Q: What does RPBE give for near-interface O vacancy in SiO2/Si(110) (0.7 Å into the amorphous SiO2 from interface 1, total charge 0, reaction: Si-Si + H2 → Si-H + H-Si) (remark: one path at one site in one model; may include a change elsewhere in the stack; not checked against measurements)?
A: The energy of the initial state relative to the neutral site alone and H2 in the gas is 0.67 eV, the energy of the transition state relative to the neutral site alone and H2 in the gas is 2.19 eV and the energy of the final state relative to the neutral site alone and H2 in the gas is 0.03 eV.